Q: What does r²SCAN+rVV10 give for KCu4Te3 (P4/mmm)?
A: The magnetic moment is 0.00 μB/atom.

Q: What does r²SCAN+rVV10 give for Si(NH2)N (Pca2_1, #29)?
A: The magnetic moment is 0.00 μB/atom.

Task: estimate the DFT-r2SCAN result for Na4B2O5 (C2/c, #15).
Answer: magnetic moment 0.00 μB/atom

Task: estimate the DFT-r2SCAN result for AcAl11GeO17N2 (Cmc2_1, #36).
Answer: magnetic moment 0.00 μB/atom

Q: What does r²SCAN+rVV10 give for CaC6 (R-3m, #166)?
A: The magnetic moment is 0.00 μB/atom.

Task: estimate the r²SCAN+rVV10 result for Zn3BN3 (P63/mmc).
Answer: magnetic moment 0.00 μB/atom

Q: What does r²SCAN+rVV10 give for WMoO6 (P-1, #2)?
A: The magnetic moment is 0.00 μB/atom.

Task: estimate the DFT-PBEsol result for ZrAl6 (Cmmm, #65).
Answer: magnetic moment 0.00 μB/atom

Q: What does DFT-r2SCAN give for AcGaGe (P-6m2)?
A: The magnetic moment is 0.00 μB/atom.

Task: estimate the DFT-r2SCAN result for marcasite-type RuAs2 (Pnnm, #58).
Answer: magnetic moment 0.00 μB/atom

Task: estimate the DFT-PBE result for CsLa2Pa2As5 (R-3m).
Answer: magnetic moment 0.00 μB/atom

Q: What does DFT-r2SCAN give for Na3BaLaO4 (C2/m, #12)?
A: The magnetic moment is 0.00 μB/atom.

Q: What does r²SCAN+rVV10 give for Be4GaAsTe4 (R3m, #160)?
A: The magnetic moment is 0.00 μB/atom.

Q: What does DFT-r2SCAN give for Na3TaO4 (C2/c, #15)?
A: The magnetic moment is 0.00 μB/atom.

Q: What does r²SCAN+rVV10 give for Ta5Te2S2 (C2/m)?
A: The magnetic moment is 0.00 μB/atom.

Q: What does DFT-r2SCAN give for SnMo6S8 (P2/m, #10) (remark: the magnetic order is undecided)?
A: The magnetic moment is 0.01 μB/atom.

Q: What does DFT-r2SCAN give for Ca3Mg4Si4 (I4/mmm, #139)?
A: The magnetic moment is 0.00 μB/atom.

Q: What does DFT-r2SCAN give for Nb3NiSi3 (C2/m, #12)?
A: The magnetic moment is 0.00 μB/atom.

Q: What does DFT-r2SCAN give for CuF (P3_121, #152)?
A: The magnetic moment is 0.00 μB/atom.

Task: estimate the DFT-r2SCAN result for cation-ordered wurtzite Zn3WN4.
Answer: magnetic moment 0.00 μB/atom

Q: What does DFT-PBE give for YTiPt2 (Fm-3m, #225)?
A: The magnetic moment is 0.00 μB/atom.

Q: What does r²SCAN+rVV10 give for BaMgSi (P4/nmm, #129)?
A: The magnetic moment is 0.00 μB/atom.

Task: estimate the DFT-PBE result for YPb3 (Pm-3m).
Answer: magnetic moment 0.00 μB/atom

Task: estimate the r²SCAN+rVV10 result for Heusler LiNi2Sn.
Answer: magnetic moment 0.00 μB/atom

Task: estimate the DFT-r2SCAN result for MgPd2 (Pnma, #62).
Answer: magnetic moment 0.00 μB/atom

Task: estimate the DFT-r2SCAN result for ReGa2Ge (P42/mnm).
Answer: magnetic moment 0.00 μB/atom

Task: estimate the DFT-r2SCAN result for PtIn6Ge2O9 (Fm-3m, #225).
Answer: magnetic moment 0.00 μB/atom

Task: estimate the DFT-PBEsol result for YRu2P2 (I4/mmm, #139).
Answer: magnetic moment 0.00 μB/atom

Q: What does r²SCAN+D4 give for NbIO6 (P2_1, #4)?
A: The magnetic moment is 0.00 μB/atom.

Q: What does DFT-PBEsol give for CaCeUO6 (P3m1, #156)?
A: The magnetic moment is 0.00 μB/atom.

Task: estimate the DFT-r2SCAN result for CuNbF6 (P312, #149).
Answer: magnetic moment 0.00 μB/atom

Q: What does DFT-r2SCAN give for YCuSe2 (P3m1)?
A: The magnetic moment is 0.00 μB/atom.